baddeleyite (O₂Zr), Hf–Mg defect pair (Hf_Zr–Mg_Zr), charge -1, spin 1/2, about C1 symmetry, nucleus: O with 1 Hf at 2.05 Å and 2 Zr at 2.08 to 2.21 Å, 2.68 Å from the atom with the most spin
functional: DD-PBE0 on HSE06 geometries
remark: this charge is never the stable one
isotropic hyperfine interaction with the oxygen-17 nucleus: -11.7 MHz
¹⁷O anisotropic hfi parameter (A∥ − a)/2: -10.2 MHz
integrated spin magnetization in the atom's Voronoi volume: 0.058 electrons

sapphire (Al₂O₃), Ca–Cu defect pair (Ca_Al–Cuᵢ), charge -1, spin 1/2, about C3 symmetry, nucleus: O with 3 Al at 1.79 to 1.88 Å and 1 Cu at 2.10 Å, 2.46 Å from the atom with the most spin, mean of 3 alike
functional: DD-PBE0 on HSE06 geometries
remark: this charge is never the stable one
isotropic hyperfine interaction with the oxygen-17 nucleus: -166 MHz
¹⁷O anisotropic hfi parameter (A∥ − a)/2: -14.5 MHz
integrated spin magnetization in the atom's Voronoi volume: 0.102 electrons

ferroelectric orthorhombic HfO₂, Y–Zr defect pair (Y_Hf–Zr_Hf), charge +1, spin 1, about C1 symmetry, nucleus: O with 3 Hf at 2.13 to 2.27 Å and 1 O at 2.34 Å, with the most spin
functional: r2SCAN on HSE06 geometries
remark: the electron may be partly the host's own; in a test radical the isotropic part was over 25% off the all-electron value
isotropic hyperfine interaction with the oxygen-17 nucleus: -39.1 MHz
¹⁷O anisotropic hfi parameter (A∥ − a)/2: -40.6 MHz

ordered Hf₀.₅Zr₀.₅O₂ (No. 7), F–Ti defect pair (F_O–Ti_Hf), polar orthorhombic phase, Hf and Zr in alternate (001) planes, charge +2, spin 1/2, on the O site with 1 Hf and 2 Zr at a mean 2.11 Å, about C1 symmetry, nucleus: O with 1 Ti at 2.10 Å, 1 Hf at 2.16 Å, 1 O at 2.22 Å and 1 Zr at 2.36 Å, with the most spin
functional: HSE
isotropic hyperfine interaction with the oxygen-17 nucleus: -63.6 MHz
¹⁷O anisotropic hfi parameter (A∥ − a)/2: -92.0 MHz
nuclear quadrupole coupling constant of ¹⁷O: -8.53 MHz
asymmetry parameter η: 0.14
integrated spin magnetization in the atom's Voronoi volume: 0.586 electrons
s-projected spin magnetization within the atom's PAW sphere: 0.012 electrons

α-quartz O₂Si (No. 154), Ga–Cu defect pair (Ga_Si–Cuᵢ), charge -1, spin 1/2, about C1 symmetry, nucleus: O with 1 Si at 1.60 Å, 1 Ga at 1.85 Å and 1 Cu at 1.96 Å, 1.96 Å from the atom with the most spin
functional: r2SCAN on HSE06 geometries
remark: this charge is never the stable one; in a test radical the isotropic part was over 25% off the all-electron value
isotropic hyperfine interaction with the oxygen-17 nucleus: -50.9 MHz
¹⁷O anisotropic hfi parameter (A∥ − a)/2: -4.38 MHz

bixbyite In₂O₃ (No. 206), Zn–Zn defect pair (Zn_In–Zn_In), charge -1, spin 1/2, on the In site with 6 O at a mean 2.18 Å and the In site with 6 O at a mean 2.19 Å, about C1 symmetry, nucleus: O with 1 Zn at 2.07 Å and 2 In at 2.25 Å, with the most spin
functional: HSE
remark: this charge is never the stable one
isotropic hyperfine interaction with the oxygen-17 nucleus: -37.8 MHz
¹⁷O anisotropic hfi parameter (A∥ − a)/2: -112 MHz
nuclear quadrupole coupling constant of ¹⁷O: -13.0 MHz
asymmetry parameter η: 0.07
integrated spin magnetization in the atom's Voronoi volume: 0.745 electrons
s-projected spin magnetization within the atom's PAW sphere: 0.010 electrons

rock-salt MgO, F–Ti defect pair (F_O–Ti_Mg), charge +1, spin 1, about C4v symmetry, nucleus: O with 5 Mg at 2.09 to 2.14 Å and 1 Ti at 2.13 Å, 2.13 Å from the atom with the most spin, mean of 4 alike
functional: PBEsol on HSE06 geometries
isotropic hyperfine interaction with the oxygen-17 nucleus: 1.48 MHz
¹⁷O anisotropic hfi parameter (A∥ − a)/2: -2.38 MHz
nuclear quadrupole coupling constant of ¹⁷O: 0.50 MHz
integrated spin magnetization in the atom's Voronoi volume: 0.039 electrons

β-Ga₂O₃ (No. 12), Cl–Mg defect pair (Cl_O–Mg_Ga), charge +1, spin 1/2, on the O site with 3 Ga at a mean 1.91 Å and the Ga site with 6 O at a mean 2.00 Å, about C1 symmetry, nucleus: O with 2 Ga at 1.82 Å and 1 Mg at 1.95 Å, 2.82 Å from the atom with the most spin
functional: DD-PBE0 on HSE06 geometries
isotropic hyperfine interaction with the oxygen-17 nucleus: -6.83 MHz
¹⁷O anisotropic hfi parameter (A∥ − a)/2: -5.59 MHz
nuclear quadrupole coupling constant of ¹⁷O: 5.46 MHz
integrated spin magnetization in the atom's Voronoi volume: 0.030 electrons

zircon-type O₄SiZr, F–La defect pair (F_O–La_Zr), charge -1, spin 1/2, about Cs symmetry, nucleus: O with 1 Si at 1.60 Å and 2 Zr at 2.14 to 2.21 Å, 2.14 Å from the atom with the most spin
functional: HSE
remark: this charge is never the stable one
isotropic hyperfine interaction with the oxygen-17 nucleus: 6.67 MHz
¹⁷O anisotropic hfi parameter (A∥ − a)/2: -2.40 MHz
integrated spin magnetization in the atom's Voronoi volume: 0.045 electrons
s-projected spin magnetization within the atom's PAW sphere: -0.001 electrons
p-orbital spin population in the atom's PAW sphere: 0.003 electrons

hexagonal La₂O₃ (No. 164), Si–vacancy defect pair (Si_La–V_O), charge +2, spin 1/2, on the O site with 6 La at a mean 2.73 Å, about Cs symmetry, nucleus: O with 1 Si at 1.65 Å and 3 La at 2.65 to 2.84 Å, 5.35 Å from the atom with the most spin, mean of 2 alike
functional: HSE
isotropic hyperfine interaction with the oxygen-17 nucleus: -6.67 MHz
¹⁷O anisotropic hfi parameter (A∥ − a)/2: -1.28 MHz
nuclear quadrupole coupling constant of ¹⁷O: -3.10 MHz
asymmetry parameter η: 0.24
integrated spin magnetization in the atom's Voronoi volume: 0.041 electrons
s-projected spin magnetization within the atom's PAW sphere: 0.001 electrons